First-principles data

According to r²SCAN+rVV10 shifted to the HSE06 gap, In2Te3 (P61) has a calculated absorption onset relative to the band gap of 0.30 eV, a direct-transition absorption onset at α = 10 × 10⁴ cm⁻¹ of 2.18 eV, an absorption coefficient at 589 nm from direct transitions of 7.3 per μm and a limiting efficiency of a 0.5-micrometre-thick solar cell based on the direct absorption spectrum of 22.1 %.